Simulation summary

CCO_ads on copper (111) was studied in optB88-vdW//rev-vdW-DF2 (remark: the same calculation in rev-vdW-DF2 missed its lab check), where its energy of formation from CH4(g), H2O(g) and H2(g) equals 3.68 eV.

Within r2SCAN+rVV10, a surface Si atom (bonded to 4 Ni and Si, and to Cl of the adsorbate; 0.1 Å below the adsorbate-free surface's top heavy atom) beside intact adsorbed SiMeCl3 on bare NiSi (010) substrate (Pnma axes, b < a, c) (surface coverage 0.89 nm⁻²) (remark: the thin slab distorts; the surface is metastable, as it has a lower form; at best metastable, as a reacted form is lower) is found to have a Si-Ni bond length (min) of 2.25 Å, a largest bond length d(Si–Ni) of 2.39 Å, a bond distance R(Si–Si) of 2.41 Å and an interatomic distance of the Si-Cl bond (substrate to adsorbate) of 2.35 Å.

Within ωB97M-V without VV10//ωB97X-D3(BJ), gaseous W(CO)4(OH2) (name: aquatetracarbonyltungsten) (remark: not checked against measurements) is found to have an orientationally averaged static electronic polarizability of 18.0 Å3.

Within RPBE//r2SCAN+rVV10, the reaction Ge2H6(g) → GeH3* + GeH3* (dissociative adsorption; GeH3 goes to the Si atom and GeH3 to the Ge atom) at the two atoms of one dimer (bare Si and bare Ge) on (001)-(2×1) surface of Si0.5Ge0.5 strained to silicon (−2.0%), hydrogen-terminated away from the reaction site (surface supercell of 2.36 nm²) (remark: not checked against measurements; one random arrangement of the alloy; other bonds change too; the product isn't quite the equation's) is found to have a product energy referenced to the separated reactants of -0.11 eV.

Within optB86b-vdW on r2SCAN geometries, Ru migration by the interstitial mechanism in TiSi2 [Fddd] (axes a < b < c) (remark: not checked against measurements) is found to have an energy barrier for migration parallel to [110] of 0.39 eV, an Em (3D) of 0.49 eV and an E_sol of Ru at the highest saddle point (μ_Ru = E_bulk) of 2.76 eV.

Within scalar-relativistic CCSD(T), an isolated pair of neutral Nb and Hg atoms (lowest electronic state found, relative to the separate atoms) (remark: not checked against measurements) is found to have a pair potential V(r) at r = 2.4 Å of 0.401 eV, a pair potential V(r) at r = 2.6 Å of -0.126 eV and a pair potential V(r) at r = 2.8 Å of -0.303 eV.

The ligand transfer F* + Si(CH3)4 → CH3* + SiF(CH3)3, which hands CH3 to a top Si atom (originally bonded to 3 O and 1 F) on amorphous SiO2 with 4.1 F per nm² (1.45 nm² cell) was studied in transition-state theory on r2SCAN+rVV10 (remark: this method missed its lab check on barriers; one patch of a glass that a learned potential made), where its base-10 logarithm of the forward rate constant in s⁻¹ at 150 °C, with the adsorbed state as the initial state equals -18.6, its base-10 logarithm of the forward rate constant in s⁻¹ at 250 °C, with the adsorbed state as the initial state equals -12.7 and its base-10 logarithm of the forward rate constant in s⁻¹ at 350 °C, with the adsorbed state as the initial state equals -8.7.

Within HSE06, interstitial Ti in BN [F-43m] (in the lowest form on its migration path) (remark: a rival form or path lies close; not checked against measurements) is found to have a lowest eigenvalue of the elastic dipole tensor in charge state +2, with the Fermi level at the VBM (positive for lattice expansion) of 47.6 eV, a second-largest principal value of the elastic dipole tensor Pij at q = +2 with the Fermi level at the valence band edge (positive sign for expansion) of 47.6 eV and a largest principal value of the elastic dipole tensor in charge state +2 with the Fermi level at the VBM (positive for lattice expansion) of 50.0 eV.

PH3_ads on ruthenium (0001) was studied in rev-vdW-DF2 (remark: some starts fell apart, so it may be short-lived), where its minimum bond length from adsorbed-species phosphorus to surface ruthenium equals 2.31 Å and its r(P–H) within the adsorbate equals 1.42 Å.

Within B2GP-PLYP-D3(BJ)//ωB97X-D3(BJ), the gas-phase dissociative ionization e⁻ + i-C3F7CN → CF3CFCN⁺ + CF3 + 2 e⁻ (parent molecule: heptafluoroisobutyronitrile) (remark: this method's mean absolute error is over its lab check's limit) is found to have a thermochemical onset at 0 K of 13.56 eV.

Within TASK, an N vacancy near the interface of Si3N4 on the polar faces of Al0.25Ga0.75N (1.8 Å into the amorphous Si3N4 from interface 2, the N face, (000-1), of Al0.25Ga0.75N against Si3N4, at a site bonded to 3 Si) (remark: one site in one model; the glass itself may hold the carrier; the same calculation in HSE06 missed its lab check) is found to have a +3/+2 trap level above the Al0.25Ga0.75N valence band edge of 0.79 eV.

Within r2SCAN+rVV10, the reaction Al-O + H2 → Al-H + H-O of one molecule with one Al-O bond in Al2O3 in non-crystalline form (at one 1.83 Å bond picked for a low transition state and for a low product, with the attacked Al bonded to 5 O, and the leaving O to 3 Al at angles of 118° and 148° to the bond, before the molecule comes) (remark: a learned potential made the glass) is found to have a QTAIM charge of the attacked Al center of 2.51 e and a net atomic charge of the leaving O from Bader analysis of -1.66 e.